At the HSE06 level, Seᵢ× in triclinic Cd₃Pb₃S₅Se [No. 1] (24-atom cell, chemical potentials of the pure elements) shows a ΔEf of 1.48 eV.

According to WC, a (010)-oriented monoclinic FeSbSe surface [No. 14] (12.1 Å thin film) has an IP of 4.63 eV.

According to r²SCAN+D3(BJ), V2Se3 [C2/m] has an average interlayer distance d of 6.499 angstrom.

At the rVV10 level, a sheet of monoclinic PtSSe [No. 8] (2 layers thick) (remark: doubtful) shows an IP of 5.52 eV.

At the GGA-PBEsol level, a (110) film of InAgLaSr (thickness ≈ 8 Å, Zn substituted for the outermost In) shows a mean nearest-neighbour distance of 3.176 angstrom, a thickness between the outermost atoms of 5.793 angstrom and a substituent–host nearest-neighbor distance in the film of 3.104 angstrom.

According to LDA, triclinic CrSi₄P₄ [No. 1] has an average DOS within approximately ±0.4 eV of the Fermi level of 0.222 states/eV per atom, a spin polarization around the Fermi energy of -86.18 % and a maximum spin magnetic moment on a single atom of 2.136 Bohr magnetons.

At the HISS level, a (111)-oriented cubic CrSc₂H₆ surface [No. 225] (7.5 Å thin film) shows a CBM depth below vacuum of 1.77 eV.

According to GGA-PBEsol, a (100)-oriented TlSe-type GaInTe₂ surface (12.4 Å thin film) has a surface formation energy of 0.21 J m⁻².

At the HSE06 level, W substituting for Mo in Cu2MoSe4 [I-42m] (1 in 5) shows a theoretical maximum bandgap in the neighbourhood of the Fermi energy of 1.588 eV and a theoretical energy separation between the highest filled and lowest empty states of 1.588 eV.

According to HSE06, a (0001)-oriented hexagonal Zr₄Mg₃ surface [No. 176] (12.4 Å thin film) has an average DOS within approximately ±0.2 eV of the Fermi level of 0.750 states/eV per atom.

According to GGA-PBEsol, TaIr4Al5 [P4/mmm] has an average DOS within approximately ±0.4 eV of the Fermi level of 0.271 states/eV per atom.

At the r²SCAN level, a (110)-oriented cubic CrRb₃H₆ surface [No. 225] (6.2 Å thin film) shows a maximum spin magnetic moment on a single atom of 2.332 Bohr magnetons.

At the r²SCAN+rVV10 level, Si_Pt (site 3 of 3) in tetragonal AlPt₃ [No. 127] (substitution level 1/24) shows an average DOS within approximately ±0.4 eV of the Fermi level of 0.383 states/eV per atom.

According to GGA-PBEsol, a (100)-oriented tetragonal Ga₂TiHf₂ surface [No. 127] (3.5 Å thin film) has a work function φ of 4.17 eV.

According to N12, a (100) film of SnAg₃ (~9 Å thick ({11-20} of the parent hexagonal lattice), outermost Ag replaced by Pd) (remark: doubtful) has an average DOS within approximately ±0.2 eV of the Fermi level of 0.372 states/eV per atom.

At the HSE06 level, a (311)-oriented CaF2-type nickel disilicide surface (4.9 Å thin film) (remark: doubtful: it includes the strain energy of another functional's geometry) shows a surface formation energy of 1.62 J m⁻².

According to GGA-PBEsol, Ti8Al2CN5 [P-3m1] has a formation energy per atom of -1.51 eV per atom.

According to r²SCAN, monoclinic InHf₂ [No. 11] has a cell volume per atom of 21.7 A^3/atom.

According to MS-B86bl, a (101̄0)-oriented trigonal Al₂Pt₂MgCa surface [No. 164] (11.4 Å thin film) (remark: doubtful) has an average DOS within approximately ±0.2 eV of the Fermi level of 0.483 states/eV per atom.

According to PBEsol+D3(BJ), Te_Se× in tetragonal Al₂TeSe₄ [No. 87] (28-atom cell, chemical potentials of the pure elements) (remark: doubtful: it includes the strain energy of another functional's geometry) has a ΔEf of 0.48 eV.

According to HSE06, a (100)-oriented monoclinic Ni₈Co₄Fe surface [No. 12] (11.6 Å thin film) (remark: doubtful: the cells may be in different spin or electronic states, so their differences needn't come from the stated change) has a net spin moment of 1.32 Bohr magnetons per atom.

According to GGA-PBEsol, a (110)-oriented cubic SnIrRuMg surface [No. 216] (4.4 Å thin film) has a surface formation energy of 1.69 J m⁻².

At the GGA-PBEsol level, Hf2Ni2AlSb [I-42d] shows a cell volume per atom of 17.6 A^3/atom.

According to HSE06, V_Co× (8-fold site) in monoclinic NiCo₂Fe₅ [No. 6] (32-atom host supercell) has an average DOS within approximately ±0.4 eV of the Fermi level of 0.327 states/eV per atom, a spin polarization around the Fermi energy of -33.82 %, a M_tot per cell of 74.97 Bohr magnetons and a maximum spin magnetic moment on a single atom of 3.147 Bohr magnetons.